When a rhombohedral Au6Zn8Ga(10-11) slab in R-3 (11.9 Å film) is calculated with GGA-PBEsol (remark: doubtful: the cells may differ in a second way, such as a distortion that only some of them made, so their differences needn't come from the stated change), the work function is 4.75 eV.
We ran rev-vdW-DF2 on an orthorhombic Nb6Mo5Ru(001) slab in Immm (20.3 Å film) and found that its work function is 4.89 eV.